Simulation summary

With MACE-MPA-0 (machine-learned potential), we obtain for trigonal AgIn$_{9}$Ni$_{5}$ (space group P31m) a K$_{0}$ of 83 GPa. Calculations on rhombohedral Ag$_{2}$Al$_{7}$Y$_{3}$ (space group R$\bar{3}$m) with HSE06 yield a K$_{0}$ of 89 GPa. Calculations on CdHg2Zn2Se5 (space group I-4m2) with PBEsol yield a K$_{0}$ of 56 GPa. Calculations on monoclinic BiSbSeTe$_{2}$ (space group Cm) with PET-OMat-S+D3(BJ) (machine-learned potential) yield a K$_{0}$ of 34 GPa. Calculations on tetragonal FePt$_{2}$Ta (space group I4/mmm) with EAM (force field) yield a K$_{0}$ of 227 GPa. With PET-MAD-S 1.6 (machine-learned potential), we obtain for trigonal CdS$_{2}$Te$_{2}$Zn$_{3}$ (space group P3m1) a K$_{0}$ of 55 GPa. With PBEsol, we obtain for Sc3Zn4Sn2 (space group P-62m) a K$_{0}$ of 87 GPa. Calculations on orthorhombic AuCa$_{2}$Pd (space group Cmmm) with r2SCAN yield a K$_{0}$ of 57 GPa.